Calculated properties

Calculations on a Gd atom occupying a Ga lattice site (Gd_{Ga}) in gallium(III) phosphide with r²SCAN (remark: this charge state isn't settled) yield a nearest-neighbour Gd–P distance, charge state 0 of 2.61 Å and a Gd off-site displacement, q = 0 of 0.33 Å.